With HSE06 on r2SCAN+rVV10 geometries, we obtain for Mg,W-codoped polar orthorhombic Hf0.5Zr0.5O2 (Pca2₁) with 6.25% Mg and 6.25% W on the cation sites (σ = 0, one Hf14Zr14Mg2W2O64 SQS supercell, coherent polarization reversal with polar/spacer layer exchange) (remark: not checked against measurements; may be too low, as this method's own top may lie elsewhere; another path to the same state is lower) a polarization switching barrier of 28.4 meV per formula unit.

Calculations on Ba,W-codoped polar orthorhombic HfO2 (Pca2₁) with 3.12% Ba and 3.12% W on the cation sites (fully relaxed, one Hf30BaWO64 SQS, uniform shift-across (SA) switching path through Pbcm, O passing through the cation planes) with r²SCAN (remark: not checked against measurements) yield a polarization switching barrier of 162.0 meV per formula unit, an end-point energy difference of the switching path (final minus initial) at fixed dopant arrangement of 2.1 meV per formula unit and a Ps = ΔP/2 along the c axis of 70.0 μC cm⁻².

Calculations on wurtzite Al0.75Sc0.25N with Mg on 2.08% of the cation sites and Zr on 2.08% of the cation sites (stress-free, one quasi-random Al34Sc12ZrMgN48 cell, lowest unconstrained path found for polarization reversal in 48 formula units) with GGA-PBEsol (remark: not checked against measurements) yield a polarization switching barrier of 68.4 meV per formula unit.

Calculations on Al,Ta-codoped polar orthorhombic HfO2 (Pca2₁) with 6.25% Al and 6.25% Ta on the cation sites (film orientation (001), biaxial strain 0%, one Hf28Al2Ta2O64 SQS, switching path: uniform, via tetragonal) with DFT-LDA (remark: not checked against measurements; the tetragonal structure is distorted) yield a polarization switching barrier of 60.2 meV per formula unit, an end-point energy difference of the switching path (final minus initial) at fixed dopant arrangement of 2.4 meV per formula unit and a Ps = ΔP/2 along the c axis of 52.8 μC cm⁻².

Calculations on polar orthorhombic (Pca21) HfO2 with Be on 3.12% of the cation sites and compensating vacancies on 1.56% of the O sites (ε = -2% (biaxial), (111) film, Hf31BeO63 SQS supercell, uniform P reversal, spacer and polar layers trading places) with r2SCAN+rVV10 (remark: not checked against measurements) yield a polarization switching barrier of 54.9 meV per formula unit, an end-point energy difference of the switching path (final minus initial) at fixed dopant arrangement of -3.3 meV per formula unit, a Ps = ΔP/2 along the c axis of 51.7 μC cm⁻² and a projection of the spontaneous electric polarisation onto the film normal of 31.0 μC cm⁻².

Calculations on polar orthorhombic HfO2 (space group 29) with a cation-site Ti fraction of 6.25% (ε = +2% (biaxial), (001) film, Hf30Ti2O64 SQS supercell, uniform P reversal, spacer and polar layers trading places) with GGA-PBEsol (remark: not checked against measurements; probably an upper bound) yield a polarization switching barrier of 8.1 meV per formula unit.

Calculations on ZnO (wurtzite), Li content 4.17% and B content 4.17% of cation sites (fully relaxed, one Zn44Li2B2O48 SQS, lowest unconstrained polarization switching pathway found for 48 f.u.) with r2SCAN+rVV10 (remark: not checked against measurements) yield a polarization switching barrier of 61.5 meV per formula unit.

With r2SCAN+rVV10, we obtain for polar orthorhombic (Pca21) Hf0.25Zr0.75O2 with Ga on 6.25% of the cation sites and compensating vacancies on 1.56% of the O sites (σ = 0, one Zr23Hf7Ga2O63 SQS supercell, coherent polarization reversal with polar/spacer layer exchange) (remark: not checked against measurements) a polarization switching barrier of 35.3 meV per formula unit, an end-point energy difference of the switching path (final minus initial) at fixed dopant arrangement of 22.8 meV per formula unit and a Ps = ΔP/2 along the c axis of 43.9 μC cm⁻².

Calculations on wurtzite AlN with Y on 25% of the cation sites, with the dopants confined to every second basal plane (stress-free, Al36Y12N48 cell, lowest unconstrained path found for polarization reversal in 48 formula units) with r2SCAN+rVV10 (remark: not checked against measurements) yield a polarization switching barrier of 61.8 meV per formula unit.

With r²SCAN, we obtain for polar orthorhombic (Pca21) ZrO2 with Nd on 6.25% of the cation sites and compensating vacancies on 1.56% of the O sites ((111) film at 0% biaxial strain, one quasi-random Zr30Nd2O63 cell, uniform polarization reversal with the polar and spacer layers swapping roles) (remark: not checked against measurements) a polarization switching barrier of 32.7 meV per formula unit, an end-point energy difference of the switching path (final minus initial) at fixed dopant arrangement of 20.6 meV per formula unit and a Ps = ΔP/2 along the c axis of 44.0 μC cm⁻².

Calculations on polar orthorhombic (Pca21) Hf0.25Zr0.75O2 with Sc on 6.25% of the cation sites and compensating vacancies on 1.56% of the O sites (fully relaxed, one Zr23Hf7Sc2O63 SQS, lowest unconstrained polarization switching pathway found for 32 f.u.) with GGA-PBEsol (remark: not checked against measurements; its saddle is one of uniform reversal) yield a polarization switching barrier of 31.8 meV per formula unit.

With r2SCAN+rVV10, we obtain for polar orthorhombic Hf0.5Zr0.5O2 (Pca2₁) with N on 3.12% of anion sites, charge-compensated by vacancies on 1.56% of O sites (film orientation (001), biaxial strain 0%, one Hf16Zr16O61N2 SQS, switching path: uniform, via tetragonal) (remark: not checked against measurements; the tetragonal structure is distorted) a polarization switching barrier of 53.4 meV per formula unit, an end-point energy difference of the switching path (final minus initial) at fixed dopant arrangement of 11.9 meV per formula unit and a Ps = ΔP/2 along the c axis of 49.5 μC cm⁻².

Calculations on AlN (wurtzite), Zn content 16.7% and Si content 16.7% of cation sites ((0001) epitaxial film, +2% biaxial strain, alloy modeled by one Al32Zn8Si8N48 SQS, polarization reversal of 48 formula units along the lowest path found without constraints) with DFT-LDA (remark: not checked against measurements) yield a polarization switching barrier of 88.4 meV per formula unit.

Calculations on polar orthorhombic (Pca21) HfO2 with Er on 6.25% of the cation sites and compensating vacancies on 1.56% of the O sites (ε = -2% (biaxial), (001) film, Hf30Er2O63 SQS supercell, uniform P reversal, spacer and polar layers trading places) with r²SCAN (remark: not checked against measurements) yield a polarization switching barrier of 70.8 meV per formula unit, an end-point energy difference of the switching path (final minus initial) at fixed dopant arrangement of 21.0 meV per formula unit and a Ps = ΔP/2 along the c axis of 53.8 μC cm⁻².

Calculations on wurtzite GaN with Be on 16.7% of the cation sites and Zr on 16.7% of the cation sites (stress-free, one quasi-random Ga32Be8Zr8N48 cell, uniform polarization reversal through the layered hexagonal structure) with r2SCAN+rVV10 (remark: not checked against measurements) yield a polarization switching barrier of 291.8 meV per formula unit, an end-point energy difference of the switching path (final minus initial) at fixed dopant arrangement of -0.8 meV per formula unit and a Ps = ΔP/2 along the c axis of 123.4 μC cm⁻².

Calculations on wurtzite ZnO alloyed with Ca at 25% of the cation sites ((0001) epitaxial film, biaxial strain of +3%, alloy modelled by one Zn36Ca12O48 SQS, spatially uniform P reversal passing through hexagonal BN-like layers) with DFT-LDA (remark: not checked against measurements) yield a polarization switching barrier of 71.1 meV per formula unit, an end-point energy difference of the switching path (final minus initial) at fixed dopant arrangement of 2.6 meV per formula unit and a Ps = ΔP/2 along the c axis of 56.5 μC cm⁻².